First-principles data

Formula & Symmetry & Case & Theory & Remark & Result \\
\hline
VReS4 & Pmma, orthorhombic & - & r2SCAN+rVV10 & - & formation energy -0.86 eV/atom \\
triclinic K$_{2}$Li$_{2}$Ba$_{4}$Ag$_{4}$Po$_{3}$Te$_{9}$ & P1, No. 1 & - & r2SCAN+rVV10 & - & G 20 GPa; Young's modulus 50 GPa \\
rhombohedral thulium lutetium oxide Tm$_{5}$Lu$_{3}$O$_{12}$ & R$\bar{3}$, No. 148 & - & HSE06 & 4f levels left out & computed band gap 5.52 eV \\
tetragonal ScNb$_{2}$C$_{2}$N & I4/mmm, No. 139 & - & r²SCAN & - & bulk modulus 270 GPa \\
half-Heusler ScPdBi & F-43m & (100) surface & r²SCAN & - & work function φ 3.65 eV \\
BaZnOS & Cmcm & - & HSE06 & - & computed smallest direct gap 3.65 eV; theoretical density 5.32 g/cm^3; signed distance to the hull of all other phases (positive above) 2 meV atom⁻¹ \\
(001) orthorhombic beryllium chloride BeCl$_{2}$ surface & Cmce, No. 64 & - & r2SCAN+rVV10 & - & surface energy 0.12 J/m² \\
orthorhombic LuPd$_{2}$Ag$_{2}$ intermetallic & Cmmm, No. 65 & spin-orbit: if heavy & the Boltzmann equation for a metal (r2SCAN, scaled by Ziman's formula, with PBEsol's spin-orbit correction) & - & electrical resistivity due to phonon scattering at 77 K in the Ziman approximation, using r2SCAN with any correction for spin-orbit interaction 1.30 μΩ-cm \\